Computed values

We ran HSE06 ΔSCF on r2SCAN+rVV10 geometries on a C atom (in C6H10; bonded to 3 H and C; one of 2 alike) of reacted 3-hexyne (inserted into a surface Si-Si bond) on OH/H-terminated Si(100)-(2×1) (one of each per dimer, all OH on the same side of the dimer row) (coverage 0.85 per nm²) (remark: not checked against measurements; other products may be lower) and found that its core-level C 1s binding-energy shift (relative to C bonded to 3 H and C in gaseous hexyne) is -1.18 eV.
When a C atom (in C2H6Al; bonded to 3 H and Al, and to Al of the surface) of reacted AlMe3 (split into C2H6Al (on Al and O) and CH3 (on Al)) on clean surface of Al2O3 in the amorphous phase (coverage 0.90 per nm²) is calculated with r2SCAN ΔSCF on r2SCAN+rVV10 geometries (remark: not checked against measurements; one small patch, and a learned potential made the glass; other products may be lower), the C 1s binding energy shift relative to C bonded to 3 H and Al in gas-phase trimethylaluminum is 1.15 eV, the C 1s core-electron binding-energy shift excluding final-state relaxation, relative to C coordinated by 3 H and Al in gas-phase AlMe₃ is 2.06 eV and the final-state (screening) part of the C 1s shift (relative to C bonded to 3 H and Al in gaseous AlMe3) is -0.91 eV.
We ran r2SCAN ΔSCF on r2SCAN+rVV10 geometries on a C atom (in C16H41HfN4; bonded to 3 H and C; C-C 1.53 Å; one of 7 alike) of reacted Hf(NEt2)4 (turned into C16H41HfN4 (with H from the slab, on O)) on OH-terminated amorphous SiO2 (4.1 OH nm⁻²) (coverage 0.34 per nm²) (remark: not checked against measurements; one small patch, and a learned potential made the glass; the surface is metastable, as it has a lower form; other products may be lower) and found that its core-level C 1s binding-energy shift (relative to C bonded to 3 H and C in gaseous Hf(NEt2)4) is 0.26 eV, its initial-state part of the C 1s shift (relative to C bonded to 3 H and C in gaseous Hf(NEt2)4) is 0.66 eV and its final-state (screening) part of the C 1s shift (relative to C bonded to 3 H and C in gaseous Hf(NEt2)4) is -0.40 eV.
When a C atom (bonded to 3 H and N; one of 8 alike) of intact adsorbed Hf(NMe2)4 on hydroxylated (-111) face of monoclinic-phase HfO2 bearing 2.3 terminal and 2.3 bridging OH groups per square nanometer (coverage 0.76 per nm²) is calculated with r2SCAN ΔSCF on r2SCAN+rVV10 geometries (remark: not checked against measurements; at best metastable, as a reacted form is lower), the C 1s binding energy minus that of C bonded to 3 H and one N in Hf(NMe2)4 gas is -0.63 eV, the ΔBE_initial(C 1s) relative to C bound to 3 H and N in gas-phase TDMAHf is 0.40 eV and the final-state relaxation part of the C 1s chemical shift relative to C bonded to 3 H and one N in an isolated Hf(NMe2)4 molecule is -1.03 eV.
We ran r2SCAN ΔSCF on r2SCAN+rVV10 geometries on a C atom (bonded to H, O and 2 C) of intact adsorbed AlMe2(OiPr) on Ru(0001) surface with a 1/4 ML p(2×2) oxygen adlayer in hcp hollow sites (coverage 0.99 per nm²) (remark: not checked against measurements) and found that its core-level C 1s binding-energy shift (relative to C bonded to H, O and 2 C in gaseous AlMe2(OiPr), after adding the adsorbate-free surface's work function) is -1.21 eV, its initial-state part of the C 1s shift (relative to C bonded to H, O and 2 C in gaseous AlMe2(OiPr), after adding the adsorbate-free surface's work function) is 0.90 eV and its final-state (screening) part of the C 1s shift (relative to C bonded to H, O and 2 C in gaseous AlMe2(OiPr), after adding the adsorbate-free surface's work function) is -2.11 eV.
We ran r2SCAN ΔSCF on r2SCAN+rVV10 geometries on a C atom (bonded to 2 H, C and S) of intact adsorbed BuSH on Mo(110) with one threefold-site O atom per two top-layer Mo atoms (2×1 periodicity) (coverage 0.89 per nm²) (remark: not checked against measurements; at best metastable, as a reacted form is lower) and found that its core-level C 1s binding-energy shift (relative to C bonded to 2 H, C and S in gaseous BuSH, after adding the adsorbate-free surface's work function) is -0.91 eV, its initial-state part of the C 1s shift (relative to C bonded to 2 H, C and S in gaseous BuSH, after adding the adsorbate-free surface's work function) is 1.40 eV and its final-state (screening) part of the C 1s shift (relative to C bonded to 2 H, C and S in gaseous BuSH, after adding the adsorbate-free surface's work function) is -2.31 eV.